formula, case, theory, remark, result
bare Cu(111) slab, "surface Cu atom (bonded to 9 Cu, and to Al of the adsorbate; 0.1 Å above the adsorbate-free surface's top heavy atom; one of 2 alike) beside intact adsorbed AlBr3, at a coverage of 1.14/nm²", RPBE ΔSCF on r2SCAN+rVV10 geometries, "its lab check passed, but had no case like this", copper 2p3/2 electron binding energy below the Fermi level after calibration against a single experimental peak 932.77 eV; Cu 2p3/2 core-level shift with respect to the substrate line -0.04 eV
Zn₂SiO₄ with an amorphous structure, "reaction Zn-O + H2O → Zn-OH + H-O of one molecule with one Zn-O bond, for one 1.93 Å bond chosen for a low-energy transition state, attacked Zn bonded to 4 O, leaving O bonded to 1 Si and 2 Zn at 107° and 117° to that bond", PBE0-D3(BJ) on r2SCAN+rVV10 geometries, "barely checked against measurements; a learned potential made the glass; other bonds change too; probably about 0.2 eV too low, to judge by coupled cluster on molecules; the search is unsure in glasses with a metal; includes the molecule's move from another atom, where it may react more easily; the attacked bond doesn't fully break", E_act with respect to the molecule's most favorable state next to the bond 0.26 eV
amorphous InGaZnO4, "O atom (bonded to 1 Ga and 2 Zn; to 1 Ga and 3 Zn without the defect; 2.71 Å from the defect) at an O vacancy (charge 0; the missing O was bonded to 1 In, 1 Ga and 1 Zn; nearest metals In at 1.6 Å, Ga at 1.7 Å, Zn at 2.2 Å, Zn at 3.0 Å and Ga at 3.6 Å)", r2SCAN, such values missed their lab check; a learned potential made the glass, electric quadrupole coupling constant C_Q of the O-17 nucleus 3.39 MHz; quadrupole asymmetry parameter η 0.52
gaseous Ga(OAc)2, name: bis(acetato)gallium, binary-encounter-Bethe (BEB) theory on Hartree-Fock orbitals with an ωB97M-V threshold, not checked against measurements, "k_ion (Maxwellian electrons, k_BT = 2 eV) 2.8e-16 m³/s; k_ion (Maxwellian electrons, k_BT = 3 eV) 2.1e-15 m³/s; k_ion (Maxwellian electrons, k_BT = 5 eV) 1.4e-14 m³/s; k_ion (Maxwellian electrons, k_BT = 10 eV) 8.7e-14 m³/s"
gaseous dmae⁺, "singlet, rearranged, cation of: 2-dimethylaminoethoxyl radical", ωB97X-D3(BJ), -, d_min(C–H) 1.093 Å; d_min(C–N) 1.273 Å; shortest C-C distance 1.524 Å; d_min(C–O) 1.413 Å
the gas-phase dissociative electron attachment e⁻ + AlMe2 → AlMe + CH3⁻, -, CCSD(T)//ωB97X-D3(BJ), not checked against measurements, thermodynamic threshold energy at 0 K 1.76 eV
amorphous SiO₂ surface with an OH density of 4.1 nm⁻², "reaction O-[C4H12NSi]* + Ta(NMe2)5 → O-Ta(NMe2)4* + [C4H12NSi]NMe2 (Ta(NMe2)5 = pentakis(dimethylamido)tantalum) at a full inhibitor layer of bis(dimethylamino)dimethylsilane (bound by SiMe2(NMe2)2 + H* → SiC4H12N* + C2H7N; 2.1 per nm²), 1.45 nm² surface unit cell, gas-phase pressure of 10 Pa", transition-state theory on rev-vdW-DF2//r2SCAN+rVV10, not checked against measurements; a higher saddle may lie on the way; an unconfirmed saddle; one patch of a glass that a learned potential made; the slab has a lower form; with estimated vibrations, "log10 of the first-order rate constant for reaction of the adsorbed species, in s⁻¹, at 250 °C -23.8"
"(NH₂ + H)/Si(100)-(2×1) (one pair per dimer, all NH₂ on one side of the row)", "Mo atom (in Cl2MoO; bonded to O and 2 Cl, and to 2 N of the surface) of reacted MoO2Cl2 (split into Cl2MoO (on N) and O (on Si)), at a coverage of 0.85/nm²", r2SCAN on r2SCAN+rVV10 geometries, other products may be lower, ground-state partial charge on Mo from Bader analysis 1.93 e